Simulation summary

Within HSE06@PBE, HfSiC2 (R3m) is found to have a theoretical minimum direct band gap of 2.121 eV.
Within MACE-MPA-0 (machine-learned potential), Pt3PdSi4 (Amm2) (+2% uniaxial strain along [010], other dimensions held) is found to have an E(ε) − E(0) of 3.692 meV per atom and a uniaxial stress (tension positive) of 4.035 GPa.
L12 AlNi3 (+0.8% uniaxial strain along [001]) was studied in MEAM (force field), where its E(ε) − E(0) equals 0.353 meV per atom and its uniaxial stress (tension positive) equals 1.245 GPa.
Within DFT-PBEsol, Ti2CSn MAX phase (P6_3/mmc) (+1.6% biaxial strain in the (0001) plane, other dimensions held) is found to have an average nearest-neighbor distance ⟨dNN⟩ of 2.346 Å, a minimum first-shell coordination distance d_min of Ti of 2.142 Å and a maximum distance from Ti to its first-shell neighbors of 2.142 Å.
Nb3Hf5N8 (P2/m) (-0.5% uniaxial strain along [100]) was studied in DFT-PBE, where its mean atomic volume equals 11.4 Å3/atom.
Within DFT-PBEsol, ordered Si0.5Ge0.125Sn0.375 (R3m) (+1.6% biaxial strain in the (0001) plane, other dimensions held) is found to have an average nearest-neighbor distance ⟨dNN⟩ of 2.511 Å, a minimum first-shell coordination distance d_min of Si of 2.362 Å and a maximum distance from Si to its first-shell neighbors of 2.601 Å.
Within DFT-PBEsol, Ni6PtFe (Pmm2) (+2% biaxial strain in the (010) plane) is found to have a maximum distance from Ni to its first-shell neighbors of 2.599 Å and a lattice strain perpendicular to the (010) planes of -1.592 %.
Within DFT-PBEsol, TiNbBa2O6 (P4/mmm) is found to have an electronic density of states near the Fermi level (within about 0.2 eV) of 0.199 states/eV per atom.